Simulation summary

Ba2AuCu (space group Fm-3m), on the lattice of Ca2AuCu by r²SCAN => mean distance to the nearest neighbour 3.092 Å, mean distance from the Ba site to its 8 nearest neighbours 3.092 Å
anti-ThCr2Si2-type La2BiO2, +1.12% shear strain between [001] and [100] by r²SCAN => mean distance to the nearest neighbour 2.637 Å, shortest distance from O to its first shell of neighbours 2.372 Å, longest distance from O to its first shell of neighbours 2.374 Å
hexagonal La2O3 (space group P-3m1), +2% uniaxial strain along [1-100], other dimensions held by r²SCAN => mean distance to the nearest neighbour 2.452 Å, shortest distance from O to its first shell of neighbours 2.383 Å, longest distance from O to its first shell of neighbours 2.779 Å
tetragonal Ta4FeCo (space group I422, No. 97), +4.5% shear strain between [110] and [001] by r²SCAN => mean distance to the nearest neighbour 2.551 Å, shortest distance from Ta to its first shell of neighbours 2.544 Å, longest distance from Ta to its first shell of neighbours 3.269 Å
tetragonal RuAl2 (space group I4/mmm, No. 139), -2.25% uniaxial strain along [110], other dimensions held by r²SCAN => mean distance to the nearest neighbour 2.542 Å, shortest distance from Ru to its first shell of neighbours 2.542 Å, longest distance from Ru to its first shell of neighbours 3.088 Å
HgSb2S2Cl2 (space group C2/m), on the lattice of HgSb2Se2Cl2 by r²SCAN => mean distance to the nearest neighbour 2.712 Å, mean distance from the S site to its 3 nearest neighbours 2.620 Å
tetragonal Hg4S2SeTe (space group I-42m, No. 121), on the lattice of Cd4S2SeTe by r²SCAN => mean distance to the nearest neighbour 2.613 Å, mean distance from the Hg site to its 4 nearest neighbours 2.648 Å
cubic Ti3Si (space group Pm-3n, No. 223), on the lattice of V3Si by PBEsol => mean distance to the nearest neighbour 2.393 Å, mean distance from the Ti site to its 14 nearest neighbours 2.702 Å